First-principles data

Formula; Symmetry; Functional; Result; experimental value
Al2VO4; Imma; r2SCAN meta-GGA; "D_calc 4.19 g/cc; energy relative to the most stable decomposition products 71 meV per atom; cohesive energy of the solid 6.27 eV/atom"; -
Ir4Sn5; P-4c2; r2SCAN meta-GGA; "D_calc 12.57 g/cc; energy relative to the most stable decomposition products 49 meV per atom; cohesive energy of the solid 5.20 eV/atom; total DOS at the Fermi energy 0.05 per eV per atom"; -
orthorhombic LaYO3; Pnma; r2SCAN meta-GGA; "D_calc 6.00 g/cc; energy relative to the most stable decomposition products 16 meV per atom; cohesive energy of the solid 7.08 eV/atom"; -
chalcopyrite AgInS2; I-42d; r2SCAN+rVV10; "D_calc 4.91 g/cc; cohesive energy of the solid 3.53 eV/atom"; density 4.97 g/cm³ (chalcopyrite)
AlSi3PSe6; R3m; r2SCAN+rVV10; "D_calc 3.56 g/cc; cohesive energy of the solid 3.93 eV/atom"; -
InOCl; Pmmn; r2SCAN+rVV10; "D_calc 4.75 g/cc; energy relative to the most stable decomposition products -5 meV per atom; cohesive energy of the solid 3.98 eV/atom"; density 4.64 g/cm³
In15B2As15S62F2; P1; r2SCAN+rVV10; "D_calc 3.43 g/cc; energy relative to the most stable decomposition products 117 meV per atom; cohesive energy of the solid 3.38 eV/atom"; -
Mo2Re2O13; Cmc2_1; r2SCAN+U+rVV10; "D_calc 5.81 g/cc; energy relative to the most stable decomposition products 70 meV per atom; total DOS at the Fermi energy 0.15 per eV per atom"; -
Ti2SnSeS4; P21/c; r2SCAN+rVV10; "D_calc 4.04 g/cc; energy relative to the most stable decomposition products 12 meV per atom; cohesive energy of the solid 4.78 eV/atom; total DOS at the Fermi energy 0.13 per eV per atom"; -
CdZn3Te4; I-42m; r2SCAN+rVV10; "D_calc 5.73 g/cc; energy relative to the most stable decomposition products 6 meV per atom; cohesive energy of the solid 2.55 eV/atom"; -
InSbO4; P2_1/c; r2SCAN+rVV10; "D_calc 6.86 g/cc; energy relative to the most stable decomposition products -98 meV per atom; cohesive energy of the solid 4.60 eV/atom"; InSbO4 (monoclinic): density 6.89 g/cm³
Sc6Ru6Ga17; Fm-3m; r2SCAN meta-GGA; "D_calc 7.20 g/cc; energy relative to the most stable decomposition products 27 meV per atom; cohesive energy of the solid 4.39 eV/atom; total DOS at the Fermi energy 0.34 per eV per atom"; -